When an O atom (bonded to 3 Hf at 2.06 to 2.18 Å; 2.5 Å from the defect's centre; 0.8 Å into the amorphous HfO2 from the interface) at N on O's site with added H (charge 0; 0.9 Å into the amorphous In3GaZn2O8 from the interface) in a stack of amorphous HfO₂/amorphous In₃GaZn₂O₈ heterostructure is calculated with r²SCAN ΔSCF on HSE06 geometries (remark: atoms' shifts narrowly missed their lab check; one small model of the interface), the O 1s chemical shift from the average binding energy in the bulk-like region of the amorphous HfO₂ in the absence of the defect is 0.07 eV.
When an O atom (neighbours Ga at 1.90 Å (which has 4 O), Ga at 1.97 Å (3 O), In at 2.13 Å (5 O), In at 2.24 Å (4 O); 3.14 Å from the defect) at an O vacancy holding one H (charge -1; as H on metal; the missing O was bonded to 1 In and 2 Ga; nearest metals Ga at 2.0 Å, Ga at 2.2 Å, In at 2.3 Å, In at 2.8 Å and In at 3.5 Å) in a-InGaO (In:Ga = 1:1) is calculated with LAK ΔSCF on r²SCAN geometries (remark: not checked against measurements; a learned potential made the glass; metals trap two of the electrons, and in HSE06 such forms are almost never as stable as charge +1; includes a lasting rearrangement of the glass; without the cell's charged background, about 0.2 eV higher per unit of positive charge), the O 1s binding energy relative to the average for oxygen in the defect-free film is 0.86 eV.
When an O atom (bonded to C and Si, and to Cu of the surface; one of 2 alike) of intact adsorbed SiMe(OMe)3 on bare (111)-oriented copper surface (θ = 1.14 nm⁻²) is calculated with r²SCAN ΔSCF on r²SCAN+rVV10 geometries (remark: not checked against measurements; the hole is probably overscreened in this small cell), the core-level O 1s binding-energy shift (relative to O bonded to C and Si in gaseous SiMe(OMe)3, after adding the adsorbate-free surface's work function) is -0.08 eV and the final-state (screening) part of the O 1s shift (relative to O bonded to C and Si in gaseous SiMe(OMe)3, after adding the adsorbate-free surface's work function) is -2.33 eV.
We ran r²SCAN ΔSCF on an O atom (neighbours Zn at 1.89 Å (which has 4 O), Zn at 2.01 Å (4 O), Zn at 2.02 Å (4 O), In at 2.31 Å (5 O); 3.3 Å from the defect) at an O vacancy (charge +2; the missing O was bonded to 2 In and 2 Zn; nearest metals In at 2.1 Å, Zn at 2.4 Å, In at 2.5 Å, Zn at 2.7 Å and Zn at 2.9 Å) in amorphous In-Ga-Zn oxide (In:Ga:Zn = 5:1:3) (remark: not checked against measurements; a learned potential made the glass; includes a lasting rearrangement of the glass; without the cell's charged background, about 0.2 eV higher per unit of positive charge) and found that its O 1s binding energy relative to the average for oxygen in the defect-free film is -0.24 eV.
We ran HSE06 ΔSCF on r²SCAN geometries on an O atom (neighbours Zn at 1.93 Å (which has 5 O), Ga at 1.94 Å (3 O), Zn at 2.10 Å (4 O), Zn at 2.10 Å (4 O); 3.27 Å from the defect) at an O vacancy (charge 0; the missing O was bonded to 2 Ga and 2 Zn; nearest metals Zn at 1.5 Å, Ga at 1.5 Å, Zn at 2.3 Å, Ga at 2.3 Å and Ga at 3.5 Å) in amorphous InGaZnO_x (In/Ga/Zn molar ratio 1/3/2) (remark: not checked against measurements; a learned potential made the glass) and found that its O 1s binding energy relative to the average for oxygen in the defect-free film is -0.44 eV.
When an added O atom (bonded to 2 Si at 1.64 Å with an angle of 122°; 3.6 Å into the amorphous Si4O5N2 from the interface) at an N dangling bond (backed by two Si) with O in place of the N (charge 0; 3.6 Å into the amorphous Si4O5N2 from the interface) in a stack of Si₄O₅N₂ on (001)-oriented Si is calculated with HSE06 ΔSCF (remark: atoms' shifts narrowly missed their lab check; one small model of the interface), the O 1s chemical shift from the average binding energy in the bulk-like region of the amorphous Si₄O₅N₂ in the absence of the defect is -0.31 eV.
We ran PBEsol ΔSCF on HSE06 geometries on an O atom (bonded to 2 Al at 1.68 to 1.70 Å with an angle of 164°; 3.0 Å from the defect's centre; 4.8 Å into the amorphous Al2O3 from the interface) at an O vacancy with added 2 H (charge 0; 2.2 Å into the amorphous Al2O3 from the interface) in a stack of amorphous Al₂O₃/amorphous SiO₂ heterostructure (remark: atoms' shifts narrowly missed their lab check; one small model of the interface) and found that its O 1s chemical shift from the average binding energy in the bulk-like region of the amorphous Al₂O₃ in the absence of the defect is -1.20 eV, its initial-state contribution to the O 1s core-level shift relative to the mean line position inside defect-free amorphous Al₂O₃ is -1.12 eV and its O 1s final-state shift, referenced to the mean peak position in the interior of the pristine amorphous Al₂O₃ is -0.08 eV.
When an O atom (neighbours In at 2.06 Å (which has 5 O), In at 2.09 Å (4 O), In at 2.14 Å (6 O); 3.53 Å from the defect) at an O vacancy (charge +2; the missing O was bonded to 3 In; nearest metals In at 2.5 Å, In at 2.6 Å, In at 2.9 Å, Ga at 3.1 Å and In at 3.2 Å) in amorphous In-Ga oxide (In:Ga = 3:1) is calculated with HSE06 ΔSCF on r²SCAN geometries (remark: not checked against measurements; a learned potential made the glass; includes a lasting rearrangement of the glass; without the cell's charged background, about 0.2 eV higher per unit of positive charge), the O 1s binding energy relative to the average for oxygen in the defect-free film is 0.35 eV.